Simulation summary

1. orthorhombic Ca$_{2}$PdPtAu$_{2}$Al$_{4}$ in No. 38: HSE06 formation energy from the elements -0.81 eV/atom
2. monoclinic NaRuBi$_{2}$O$_{6}$ (0 0 1) in No. 14, 4.0 Å thin film: r²SCAN (remark: not the ground state) net spin moment 0.30 μB/atom
3. cubic Cr$_{3}$Ge in No. 223, Mg replacing Ge, site fraction 1/8: BEEF-vdW energy of substitution 2.33 eV
4. tetragonal Mg$_{12}$AuIn$_{3}$ in No. 123, neutral Mg vacancy defect (site 2 of 5), 32-atom supercell: r²SCAN average outward relaxation of the first-neighbor shell around the defect -0.039 Å, largest atomic shift in the host crystal 0.064 Å
5. hexagonal SrCuBi in No. 194, Co replacing Cu, site fraction 1/8: vdW-DF2 energy of substitution 1.14 eV
6. tetragonal Y$_{2}$Re$_{3}$NiSi$_{4}$ in No. 115: PBEsol atomic volume 16.2 Å³ per atom
7. T′-La$_{2}$CuO$_{4}$ in No. 139, Sb replacing Cu, site fraction 1/5: PBEsol+DMFT max. long-lived d moment (PM state) 0.044 Bohr magnetons, largest equal-time local magnetic moment of any d shell 0.503 Bohr magnetons
8. monoclinic Au$_{8}$Ga$_{3}$Sn$_{2}$ (1 0 0) in No. 12, 20.0 Å thin film: BEEF-vdW (remark: doubtful: it includes the strain energy of another functional's geometry) surface formation energy 0.60 J/m^2
9. Ta2NiRh3 in C2: r²SCAN DOS within ~0.4 eV of E$_{F}$ 0.939 states/eV per atom
10. rhombohedral Y$_{2}$PdSe in No. 166: HSE06 DOS within ~0.4 eV of E$_{F}$ 0.524 states/eV per atom
11. cubic SnSSe (0 0 1) in No. 216, 10.6 Å thin film: WC VBM depth below vacuum 5.83 eV
12. tetragonal CaLa$_{4}$N$_{4}$ (0 0 1) in No. 87, 7.9 Å thin film: PBEsol surface formation energy 0.68 J/m^2